Calculated properties

At the r²SCAN level, rhombohedral Ga₂AsTe (space group R3̄m) shows a density of 6.527 g/cm³, a mean distance to the nearest neighbour of 2.736 Å, a lattice constant a of 3.936 Å, a lattice constant c of 19.46 Å and a mean distance from the Ga site to its 6 nearest neighbours of 2.797 Å.
According to CHGNet 0.3.0+D3(BJ) (machine-learned potential), orthorhombic perovskite LaGaO₃ (-0.75% biaxial strain in the (001) plane) has an energy relative to the unstrained cell of 0.955 meV/atom and a mean in-plane stress, positive in tension of -1.691 GPa.